{"formula": "MgTiCdGa", "sg": "Pmmm", "case": "-1.5% biaxial strain in the (010) plane", "xc": "PBEsol+DMFT", "maximum long-time d-shell magnetic moment in the paramagnetic phase [μ_B]": 0.361, "instantaneous d-shell moment (maximum over sites) [μ_B]": 1.768, "quasi-particle mass in units of the bare band mass": 1.339}
{"formula": "BaPbRuGe2", "sg": "I4mm", "xc": "PBEsol+DMFT", "maximum long-time d-shell magnetic moment in the paramagnetic phase [μ_B]": 0.142, "instantaneous d-shell moment (maximum over sites) [μ_B]": 1.455, "quasi-particle mass in units of the bare band mass": 1.103}
{"formula": "HfMnPd₆", "sg": "P4/mmm", "xc": "PBEsol+DMFT", "maximum long-time d-shell magnetic moment in the paramagnetic phase [μ_B]": 4.082, "instantaneous d-shell moment (maximum over sites) [μ_B]": 4.162}
{"formula": "CoPd3Ni", "sg": "Cm", "case": "on the lattice of Pd3RhNi", "xc": "PBEsol+DMFT", "maximum long-time d-shell magnetic moment in the paramagnetic phase [μ_B]": 1.901, "instantaneous d-shell moment (maximum over sites) [μ_B]": 1.999}
{"formula": "Ti₆W₅Al", "sg": "Immm", "case": "uniaxial strain ε = -1.5% along [100]", "xc": "PBEsol+DMFT", "maximum long-time d-shell magnetic moment in the paramagnetic phase [μ_B]": 0.124, "instantaneous d-shell moment (maximum over sites) [μ_B]": 1.603, "quasi-particle mass in units of the bare band mass": 1.072}
{"formula": "CrSCl", "sg": "P3m1", "xc": "PBEsol+DMFT", "maximum long-time d-shell magnetic moment in the paramagnetic phase [μ_B]": 3.110, "instantaneous d-shell moment (maximum over sites) [μ_B]": 3.319}
{"formula": "HfTiRhAg₃", "sg": "P4mm", "xc": "PBEsol+DMFT", "maximum long-time d-shell magnetic moment in the paramagnetic phase [μ_B]": 0.562, "instantaneous d-shell moment (maximum over sites) [μ_B]": 1.722, "quasi-particle mass in units of the bare band mass": 1.546}
{"formula": "Ni₃Cu₄", "sg": "R3m", "xc": "PBEsol+DMFT", "maximum long-time d-shell magnetic moment in the paramagnetic phase [μ_B]": 0.296, "instantaneous d-shell moment (maximum over sites) [μ_B]": 1.024, "quasi-particle mass in units of the bare band mass": 1.991}